Crystal & Space group & Case & Functional & Remark & Result \\
\hline
Zn4SeS3 & P-43m & As on S's site, an ordered alloy & DD-RSH-CAM & this method missed its lab check & highest stable charge 2 e; lowest stable charge -1 e \\
ordered In0.25Al0.75As & #215 & Mg(i) center, ordered alloy & r2SCAN with HSE06 band edges & a further charge may be stable; a lower state may be missing & highest stable charge 2 e \\
alpha-Bi2Se3 & - & Si(i) center & DD-RSH-CAM & a lower state may be missing; this method missed its lab check & highest stable charge 4 e; lowest stable charge 0.00 e \\
rhombohedral MoS2 & - & Pt(Mo) center & hybrid DFT (HSE06) & - & highest stable charge 0.00 e \\
MgZn7Se8 & F-43m & interstitial C, an ordered alloy & r2SCAN with HSE06 band edges & a lower state may be missing & highest stable charge 2 e; lowest stable charge -1 e \\
MgZnSe2 & P-4m2 & Ge on Mg's site, an ordered alloy & hybrid DFT (HSE06) & a further charge may be stable & highest stable charge 2 e; lowest stable charge 0.00 e \\
Al4Sb3As & P-43m & Si on Sb's site, an ordered alloy & DD-RSH-CAM & this method missed its lab check & highest stable charge 0.00 e; lowest stable charge -1 e \\
ordered Ga0.25Al0.75P & #215 & Pd(i) center, ordered alloy & r2SCAN with HSE06 band edges & a lower state may be missing; a further charge may be stable; a charge may not be stable & highest stable charge 2 e \\
cubic SrTiO3 & #221 & Bi(Sr) center & DD-RSH-CAM & a further charge may be stable & highest stable charge 1 e; lowest stable charge 0.00 e \\
ZrSiO4 & I41/amd & Ga on Si's site & DD-RSH-CAM & the carriers may be the host's own; a charge may not be stable; a further charge may be stable; this method missed its lab check & highest stable charge 1 e \\
MgAl2O4 spinel & #227 & Mn(Mg) center & r2SCAN with HSE06 band edges & this method missed its lab check & highest stable charge 3 e; lowest stable charge 0.00 e \\
ordered AlSb0.5As0.5 & #115 & Li(i) center, ordered alloy & hybrid DFT (HSE06) & a lower state may be missing; this method missed its lab check & highest stable charge 1 e; lowest stable charge 0.00 e \\
Al7 B1 N8 & #8 & Ru(Al) center, ordered compound, not a random alloy, Wyckoff site 4b, 4 × N at d_avg = 1.90 Å & r2SCAN with HSE06 band edges & - & highest stable charge 3 e; lowest stable charge -3 e \\
ordered Mg0.25Zn0.75Se & #215 & Sn(Zn) center, ordered alloy & hybrid DFT (HSE06) & - & highest stable charge 2 e; lowest stable charge 0.00 e \\
ordered GeSe0.75S0.25 & #2 & Ta(Ge) center, ordered alloy, Wyckoff 2i, site coordination 1 S + 2 Se, d_avg = 2.53 Å & r2SCAN+rVV10 with HSE06 band edges & a charge may not be stable & highest stable charge 3 e; lowest stable charge -2 e \\
YAG (Y3Al5O12) & - & Cd(Al) center, substitutional site 16a, coordination number 6 with O ligands, mean bond length at the site 1.92 Å & hybrid DFT (HSE06) & a lower state may be missing; a further charge may be stable; not checked against measurements & highest stable charge 1 e; lowest stable charge -1 e \\